Computed values

Crystal  Space group  Case  Functional  Remark  Result
Zr2TiTe6  C2/m  sheet, 1 layer  r2SCAN+D3(BJ)  -  average nearest-neighbor distance 2.837 Å; thickness t measured between outermost atomic centres 3.608 Å; a 3.920 Å; b 20.37 Å
monoclinic Al<sub>6</sub>NiTi  C2/m  (010) surface plane, 5.9 Å film  PBEsol  -  surface energy 1.50 J m-2
Pd<sub>3</sub>Ta  -  film with its surfaces parallel to the (10-10) planes, about 14 Å thick ({10-10} on the underlying hexagonal axes), with Au for the outermost Pd  PBEsol  -  average nearest-neighbor distance 2.714 Å; thickness t measured between outermost atomic centres 12.79 Å; distance from a substituted site to the nearest host atom in the film 2.763 Å
Zr<sub>3</sub>Se<sub>4</sub>Te<sub>2</sub>  -  neutral Vac<sub>Se</sub> (site 1 of 2) in a sheet, 27-atom cell  HSE06  -  calculated widest DOS gap near the Fermi level E<sub>F</sub> 0.592 eV
Mg2YSnN  P4/mmm  neutral Mg-on-Sn antisite, 30-atom cell  r2SCAN  -  average outward relaxation of the first-neighbor shell around the defect 0.004 Å; max. displacement of host atoms 0.052 Å
tetragonal Ag<sub>4</sub>LaBa<sub>3</sub>  P4/mmm  -  MACE-MPA-0 (machine-learned potential)  without LO-TO splitting  maximum zone-center phonon frequency (no LO-TO splitting) 88 cm-1
tetragonal Rh<sub>2</sub>FeTi<sub>3</sub>  P4/mmm  (101) surface plane, 11.2 Å film  optB88-vdW  -  workfunction 3.30 eV
hexagonal NbTe<sub>2</sub>  P-6m2  two-dimensional structure, 1 layer  LDA  -  workfunction 5.34 eV
triclinic Al<sub>2</sub>In<sub>4</sub>P<sub>5</sub>Sb  P1  Si<sub>P</sub> (site 5 of 5), 1 in 10  MS0  doubtful: the k-mesh, or the interpolation on it, may be too coarse  net μ<sub>spin</sub> per cell 0.333 μB; highest spin moment of any atom 0.051 μB
orthorhombic ZnFrI<sub>3</sub>  Cmc2<sub>1</sub>  -  HSE06  -  formation enthalpy -1.20 eV per atom
Ba5Au2Ga  Fmmm  Li substituting for Au, 1 in 8  PET-OMat-S (machine-learned potential)  -  substitution energy 1.63 eV
monoclinic ordered Hf<sub>0.5</sub>Ti<sub>0.5</sub>Se<sub>2</sub>  C2/m  two-dimensional structure, 2 layers  HSE06+D3(BJ)  -  calculated smallest valence-to-conduction band gap at the same k-point 0.590 eV
Hf2PdGe2  P4/mbm  (100) surface, 13.1 Å film  HSE12  -  average DOS within approximately ±0.2 eV of the Fermi level 0.334 states/eV per atom
orthorhombic AlGaPdRu  Pmmm  -  HSE06  -  average DOS within approximately ±0.4 eV of the Fermi level 0.192 states/eV per atom
Cs2AgCl7  C2/m  neutral Cl vacancy (4-fold site), 30-atom cell, from the pure elements  PET-OMat-S (machine-learned potential)  -  E<sub>f</sub> 0.75 eV
monoclinic Ga<sub>9</sub>Ag<sub>2</sub>Mg<sub>3</sub>  C2/m  -  HSE06  -  calculated bandgap energy 0.00 eV
monoclinic Ga<sub>4</sub>InP<sub>4</sub>As  Cm  -  HSE06  -  shortest interatomic contact 2.353 Å
1T-TiS<sub>2</sub>  P-3m1  -  LDA  -  average DOS within approximately ±0.4 eV of the Fermi level 0.266 states/eV per atom; highest zone-center phonon frequency of the computed cell 394.6 cm-1
orthorhombic Li<sub>4</sub>OBrCl  Cmcm  -  r2SCAN  -  mixing energy relative to Li<sub>4</sub>OBr<sub>2</sub> and Li<sub>4</sub>OCl<sub>2</sub> in the I4/mmm structure 5.795 meV atom⁻¹
wurtz-stannite Cu<sub>2</sub>MgSiSe<sub>4</sub>  -  S<sub>Se</sub> (site 1 of 3), 1 in 16  MACE-MPA-0 (machine-learned potential)  -  substitution energy -0.27 eV
Sc2IrAl  P4/mmm  -  OFR2  -  formation enthalpy -0.78 eV per atom
rhombohedral HgAsP  R3m  (11-20) surface plane, 10.2 Å film  HISS  -  calculated bandgap energy 0.29 eV
rhombohedral ordered ZnS<sub>0.75</sub>Te<sub>0.25</sub>  R3m  neutral Zn<sub>i</sub>, 48-atom cell  r2SCAN  -  calculated widest DOS gap near the Fermi level E<sub>F</sub> 0.836 eV; calculated E<sub>gap</sub> (HOMO-LUMO) 0.836 eV
orthorhombic Zn<sub>2</sub>CdMgSe<sub>4</sub>  Pmm2  neutral Zn<sub>Cd</sub>, 32-atom cell  r2SCAN  -  calculated widest DOS gap near the Fermi level E<sub>F</sub> 1.833 eV; calculated E<sub>gap</sub> (HOMO-LUMO) 1.833 eV
rhombohedral ZrNa<sub>2</sub>TeO<sub>6</sub>  R-3  Ta<sub>Zr</sub>, 1 in 4  r2SCAN  -  R(589 nm) 8.403 %; refractive index at a wavelength of 589 nm 1.815; Im(ñ) at 589 nm 0.042; refractive index at a wavelength of 193 nm 2.047; Im(ñ) at 193 nm 1.103
triclinic ReTe<sub>2</sub>  P-1  two-dimensional structure, 1 layer  r2SCAN+D3(BJ)  -  energy of cleavage 0.40 J m-2
monoclinic Al<sub>2</sub>In<sub>2</sub>P<sub>3</sub>Sb  Cm  -  SevenNet-l3i5+D3(BJ) (machine-learned potential)  -  volume 24.7 Å³/atom
monoclinic Ti<sub>2</sub>ZrHfSe<sub>8</sub>  C2/m  two-dimensional structure, 1 layer  r2SCAN+D3(BJ)  -  average nearest-neighbor distance 2.591 Å; thickness t measured between outermost atomic centres 3.123 Å; a 7.337 Å; b 12.71 Å
monoclinic SnSr<sub>2</sub>I<sub>6</sub>  C2/m  two-dimensional structure, 2 layers  rVV10  -  electron affinity (EA) 3.82 eV
La2InGa  P4/mmm  (110) surface, 5.4 Å film  optB88-vdW  doubtful: it includes the strain energy of another functional's geometry  surface energy 0.88 J m-2
trigonal Sn<sub>6</sub>PdPt<sub>2</sub>  P-3m1  (10-10) surface plane, 3.9 Å film  HSE06  -  workfunction 4.55 eV
cubic GaCoMnTa  F-43m  -  r2SCAN  -  compression modulus 233 GPa